## Co8O2(AsO6)(AsO4)2 [#12]
r²SCAN+U results
number of electrons in occupied 3d states per Co atom: 7.2
occupied Co 3d band center relative to the valence band maximum: -2.95 eV
number of electrons in occupied 4s states per As atom: 0.6
occupied As 4s band center relative to the valence band maximum: -10.11 eV
number of electrons in occupied 4p states per As atom: 1.2
occupied As 4p band center relative to the valence band maximum: -6.35 eV

## TiTe2 [#166]
r²SCAN+rVV10 results
number of electrons in occupied 3d states per Ti atom: 2.8
normalized first moment of the occupied Ti 3d projected density of states about EF: -2.36 eV
number of electrons in occupied 5s states per Te atom: 1.8
normalized first moment of the occupied Te 5s projected density of states about EF: -11.16 eV
number of electrons in occupied 5p states per Te atom: 4.4
normalized first moment of the occupied Te 5p projected density of states about EF: -2.76 eV

## C15H9NO3 [#2]
r²SCAN+rVV10 results
number of electrons in occupied 2p states per C atom: 2.6
occupied C 2p band center relative to the valence band maximum: -5.28 eV
number of electrons in occupied 1s states per H atom: 0.7
occupied H 1s band center relative to the valence band maximum: -5.97 eV
number of electrons in occupied 2p states per O atom: 4.5
occupied O 2p band center relative to the valence band maximum: -4.20 eV

## Ca5Ge2P [#55]
r2SCAN meta-GGA results
number of electrons in occupied 4s states per Ge atom: 1.7
normalized first moment of the occupied Ge 4s projected density of states about EF: -7.51 eV
number of electrons in occupied 4p states per Ge atom: 4.2
normalized first moment of the occupied Ge 4p projected density of states about EF: -1.13 eV
number of electrons in occupied 3p states per P atom: 5.0
normalized first moment of the occupied P 3p projected density of states about EF: -2.25 eV

## Ti12IrIn3 [P4/mmm]
r2SCAN meta-GGA results
number of electrons in occupied 5p states per In atom: 2.9
normalized first moment of the occupied In 5p projected density of states about EF: -2.46 eV

## CaCrFeP2 [#119]
r2SCAN meta-GGA results
number of electrons in occupied 3d states per Cr atom: 5.2
normalized first moment of the occupied Cr 3d projected density of states about EF: -2.53 eV
number of electrons in occupied 3d states per Fe atom: 6.9
normalized first moment of the occupied Fe 3d projected density of states about EF: -2.61 eV
number of electrons in occupied 3p states per P atom: 4.1
normalized first moment of the occupied P 3p projected density of states about EF: -4.28 eV

## GdPd2Si2 [#139]
r2SCAN meta-GGA results
number of electrons in occupied 5d states per Gd atom: 2.1
normalized first moment of the occupied Gd 5d projected density of states about EF: -2.67 eV
number of electrons in occupied 4f states per Gd atom: 7.0
normalized first moment of the occupied Gd 4f projected density of states about EF: -5.32 eV
number of electrons in occupied 4d states per Pd atom: 9.3
normalized first moment of the occupied Pd 4d projected density of states about EF: -3.89 eV

## Mn3VS8 [#186]
r2SCAN meta-GGA results
number of electrons in occupied 3d states per Mn atom: 5.2
normalized first moment of the occupied Mn 3d projected density of states about EF: -3.76 eV
number of electrons in occupied 3d states per V atom: 3.7
normalized first moment of the occupied V 3d projected density of states about EF: -2.54 eV
number of electrons in occupied 3p states per S atom: 4.5
normalized first moment of the occupied S 3p projected density of states about EF: -3.33 eV

## ScMgAl4 [F-43m]
r2SCAN meta-GGA results
number of electrons in occupied 3d states per Sc atom: 1.9
normalized first moment of the occupied Sc 3d projected density of states about EF: -1.55 eV
number of electrons in occupied 3p states per Al atom: 2.5
normalized first moment of the occupied Al 3p projected density of states about EF: -3.64 eV

## LaPt2Au3 [#191]
r2SCAN meta-GGA results
number of electrons in occupied 5d states per Au atom: 9.6
normalized first moment of the occupied Au 5d projected density of states about EF: -4.83 eV

## InSn2Se4 [#122]
r²SCAN+rVV10 results
number of electrons in occupied 5s states per In atom: 1.0
normalized first moment of the occupied In 5s projected density of states about EF: -6.47 eV
number of electrons in occupied 5p states per In atom: 1.5
number of electrons in occupied 5s states per Sn atom: 1.7
normalized first moment of the occupied Sn 5s projected density of states about EF: -6.17 eV
number of electrons in occupied 5p states per Sn atom: 1.8

## SrPuGe [#129]
r2SCAN meta-GGA results
number of electrons in occupied 6d states per Pu atom: 2.3
normalized first moment of the occupied Pu 6d projected density of states about EF: -2.26 eV
number of electrons in occupied 5f states per Pu atom: 5.5
normalized first moment of the occupied Pu 5f projected density of states about EF: -0.88 eV
number of electrons in occupied 4s states per Ge atom: 1.4
normalized first moment of the occupied Ge 4s projected density of states about EF: -7.91 eV